## low-density amorphous InGaZnO₄ (5.53 g/cm³), O atom (bonded to 1 In, 1 Ga and 1 Zn; 3.24 Å from the defect) at an O vacancy (charge +2; the missing O was bonded to 2 In and 1 Ga; nearest metals In at 2.4 Å, In at 2.5 Å, Ga at 2.9 Å, Ga at 3.0 Å and Zn at 3.1 Å)
HSE06 on r2SCAN geometries results
remark: such values missed their lab check; a learned potential made the glass
C_Q (e²qQ/h) of ¹⁷O: 4.97 MHz